Calculated properties

Pt8Ge (space group #162), (2-1-11) facet
functional: r²SCAN
vacuum work function: 5.59 eV

calcium hexaboride (space group #221), (211) facet
functional: r²SCAN+rVV10
vacuum work function: 4.21 eV
experimental value: CaB6 (Pm-3m): work function 2.86 eV (Richardson constant 2.6 A/cm2K2)